First-principles data

At the r²SCAN level, HfPtGa (space group Pnma) shows a density of 14.21 g/cm³, an energy above competing phases of 64 meV/atom, a cohesive energy of 5.94 eV/atom and a states at Fermi level of 0.46 per eV per atom. At the r²SCAN level, Ce₃Al₄Si₆ (space group P3̄m1) shows a density of 4.24 g/cm³, an energy above competing phases of -1 meV/atom, a cohesive energy of 4.67 eV/atom and a states at Fermi level of 0.43 per eV per atom. At the r²SCAN level, MnIr₄ (space group I4/m) shows a density of 19.52 g/cm³, an energy above competing phases of 17 meV/atom, a cohesive energy of 6.54 eV/atom and a states at Fermi level of 0.77 per eV per atom. According to r²SCAN, LiMgAs (space group F4̄3m) has a density of 3.02 g/cm³, an energy above competing phases of -88 meV/atom and a cohesive energy of 2.95 eV/atom. At the r²SCAN+U level, MgFeTi₄O₁₀ (space group Amm2) shows a density of 3.89 g/cm³ and an energy above competing phases of 1 meV/atom. Experiment gives Mg0.5Fe0.5Ti2O5 (alloy, pseudobrookite, Cmcm) a density of 3.904 g/cm³ (X-ray). At the r²SCAN+rVV10 level, NaCd₂InTe₄ (space group I4̄2m) shows a density of 5.03 g/cm³, an energy above competing phases of 27 meV/atom and a cohesive energy of 2.65 eV/atom. According to r²SCAN, Ga₄GeSb₂Se (space group I4̄2m) has a density of 5.31 g/cm³, an energy above competing phases of 27 meV/atom and a cohesive energy of 3.12 eV/atom. According to r²SCAN, GdV₂O₄ (space group I4₁/amd) has a density of 6.71 g/cm³, an energy above competing phases of 49 meV/atom and a cohesive energy of 6.45 eV/atom.